Simulation summary

r2SCANh gives Sr4Nb2O9 (space group P63/m) a calculated lowest direct bandgap of 5.34 eV, a ρ of 4.83 g/cm³ and an energy relative to the most stable decomposition products of -6 meV/atom.
HSE06 gives PbPdF6 (space group R-3) a calculated lowest direct bandgap of 3.61 eV and a calculated fundamental gap including spin–orbit effects of 3.38 eV.
HSE06 gives CuPN2 (space group I-42d) a calculated lowest direct bandgap of 3.60 eV.
r2SCAN predicts that Ag2AlBS4 (space group I-4) has a calculated lowest direct bandgap of 2.74 eV.